{"formula": "tetragonal RhPdBi4", "sg": "P4/mmm", "case": "substitutional cadmium impurity at the bismuth site (Cd_Bi), 1 in 16", "xc": "r2SCAN+rVV10+SOC", "average DOS within approximately ±0.4 eV of the Fermi level [states/eV per atom]": 0.501}
{"formula": "Sr2PtZn3Ge4", "sg": "P-4m2", "case": "neutral Pt-on-Ge antisite (site 1 of 3), 30-atom cell", "xc": "HSE06", "average DOS within approximately ±0.4 eV of the Fermi level [states/eV per atom]": 0.316}
{"formula": "SnSi4CGe4", "sg": "I-4m2", "xc": "PBEsol", "average DOS within approximately ±0.4 eV of the Fermi level [states/eV per atom]": 0.184}
{"formula": "L12 CrPt3", "sg": "Pm-3m", "case": "substitutional silver impurity at the platinum site (Ag_Pt), 1 in 24", "xc": "PBEsol", "average DOS within approximately ±0.4 eV of the Fermi level [states/eV per atom]": 1.043, "near-EF spin polarization [%]": 63.00, "total spin magnetic moment of the cell [Bohr magnetons]": 21.14, "largest local magnetic moment (spin contribution) [Bohr magnetons]": 2.746}
{"formula": "CrPt2Pd", "sg": "P4/mmm", "case": "Mn substituting for Cr, 1 in 8", "xc": "HSE06", "average DOS within approximately ±0.4 eV of the Fermi level [states/eV per atom]": 0.668, "near-EF spin polarization [%]": 40.89, "largest local magnetic moment (spin contribution) [Bohr magnetons]": 4.441}
{"formula": "monoclinic ordered Zr0.5Ti0.5Se2", "sg": "P2/m", "xc": "r2SCAN+rVV10", "remark": "doubtful: the average over energy may be far from the value at the Fermi level itself, and can even change the other way", "average DOS within approximately ±0.4 eV of the Fermi level [states/eV per atom]": 0.179}
{"formula": "hexagonal HfTiAsP", "sg": "P-6m2", "case": "substitutional scandium impurity at the hafnium site (Sc_Hf), 1 in 8", "xc": "optB88-vdW", "average DOS within approximately ±0.4 eV of the Fermi level [states/eV per atom]": 0.382}
{"formula": "orthorhombic Sc3Rh", "sg": "Pnma", "case": "substitutional lutetium impurity at the scandium site (Lu_Sc) (12-fold site), 1 in 24", "xc": "r2SCAN", "average DOS within approximately ±0.4 eV of the Fermi level [states/eV per atom]": 0.944}